First-principles data

compound	space group	method	result
HgBeSe2	I-42d	DFT-r2SCAN	average self-force constant of Hg 71 N/m; average self-force constant of Be 105 N/m; average self-force constant of Se 134 N/m
CaLaBiFeO6	Pc	r2SCAN+U	average self-force constant of Ca 99 N/m; average self-force constant of La 166 N/m; average self-force constant of Bi 291 N/m; average self-force constant of Fe 202 N/m; average self-force constant of O 118 N/m
SbSiSe3	R-3	r2SCAN+rVV10	average self-force constant of Sb 85 N/m; average self-force constant of Si 246 N/m; average self-force constant of Se 102 N/m
Bi2Ge2Te5	R3m	r2SCAN+rVV10	average self-force constant of Bi 78 N/m; average self-force constant of Ge 66 N/m; average self-force constant of Te 73 N/m
BaNbSbO6	P-31c	DFT-r2SCAN	average self-force constant of Ba 76 N/m; average self-force constant of Nb 469 N/m; average self-force constant of Sb 585 N/m; average self-force constant of O 214 N/m
hexagonal BaBr2	P-62m	r2SCAN+rVV10	average self-force constant of Ba 62 N/m; average self-force constant of Br 45 N/m
TlMo2O2Cl7	Pmmn	r2SCAN+U+rVV10	average self-force constant of Tl 17 N/m; average self-force constant of Mo 518 N/m; average self-force constant of O 316 N/m; average self-force constant of Cl 93 N/m
CaNi2O3(O2)	Pmmn	r2SCAN+U	average self-force constant of Ca 127 N/m; average self-force constant of Ni 373 N/m; average self-force constant of O 216 N/m